Task: estimate the GGA-PBE result for Na2TeO4 in #70.
Answer: ΔE_f -1.4 eV per atom
Experimentally, Na2TeO4 (phase not stated) has a formation enthalpy of -313 kcal/mol (298 K).

Q: What does r²SCAN give for InAlS3 in P63/mmc (remark: doubtful: it includes the strain energy of another functional's geometry)?
A: The ΔE_f is -0.9 eV per atom.